DFT results

LiPSe4Zn (I-4), temp. 300 K | r²SCAN+rVV10 | cubic force at classical thermal amplitudes (% of harmonic): 19 | percentage contribution of four-phonon processes to the scattering of heat-carrying phonons: 15 | percentage of κ_lat carried by phonon coherences: 3
Y3AuO6 (P-1), at 300 K | r²SCAN | cubic force at classical thermal amplitudes (% of harmonic): 14 | percentage contribution of four-phonon processes to the scattering of heat-carrying phonons: 5 | percentage of κ_lat carried by phonon coherences: 3
GaInN2 (Pmc21), temp. 300 K | r²SCAN | cubic force at classical thermal amplitudes (% of harmonic): 15 | percentage contribution of four-phonon processes to the scattering of heat-carrying phonons: 5 | percentage of κ_lat carried by phonon coherences: 0.00
B2CoO6Sn (R-3), temp. 300 K | r²SCAN+U | cubic force at classical thermal amplitudes (% of harmonic): 13 | percentage contribution of four-phonon processes to the scattering of heat-carrying phonons: 4 | percentage of κ_lat carried by phonon coherences: 2
GeSeTe (P21/m), temp. 600 K | r²SCAN+rVV10 | cubic force at classical thermal amplitudes (% of harmonic): 28 | percentage contribution of four-phonon processes to the scattering of heat-carrying phonons: 18 | percentage of κ_lat carried by phonon coherences: 15
As7Ga8Sb (F-43m), temp. 600 K | r²SCAN | cubic force at classical thermal amplitudes (% of harmonic): 22 | percentage contribution of four-phonon processes to the scattering of heat-carrying phonons: 17
Li2BaBe4O6 (P4/ncc), at 600 K | r²SCAN | cubic force at classical thermal amplitudes (% of harmonic): 19 | percentage contribution of four-phonon processes to the scattering of heat-carrying phonons: 13 | percentage of κ_lat carried by phonon coherences: 47
honeycomb layered Co2Na3O6Sb, temp. 600 K | r²SCAN+U | cubic force at classical thermal amplitudes (% of harmonic): 24 | percentage contribution of four-phonon processes to the scattering of heat-carrying phonons: 12 | percentage of κ_lat carried by phonon coherences: 15
AgCuGeSe3 (Cc), temp. 300 K | r²SCAN | cubic force at classical thermal amplitudes (% of harmonic): 24 | percentage contribution of four-phonon processes to the scattering of heat-carrying phonons: 22 | percentage of κ_lat carried by phonon coherences: 13
Cl2CsI (R-3m), temp. 300 K | r²SCAN+rVV10 | cubic force at classical thermal amplitudes (% of harmonic): 26 | percentage contribution of four-phonon processes to the scattering of heat-carrying phonons: 29 | percentage of κ_lat carried by phonon coherences: 13
CaAl2Si2-type As2BaMg2 (P-3m1), temp. 300 K | r²SCAN+rVV10 | cubic force at classical thermal amplitudes (% of harmonic): 18 | percentage contribution of four-phonon processes to the scattering of heat-carrying phonons: 7 | percentage of κ_lat carried by phonon coherences: 1
NbO6SnTi (P-31c), temp. 300 K | r²SCAN+U | cubic force at classical thermal amplitudes (% of harmonic): 17 | percentage contribution of four-phonon processes to the scattering of heat-carrying phonons: 3 | percentage of κ_lat carried by phonon coherences: 12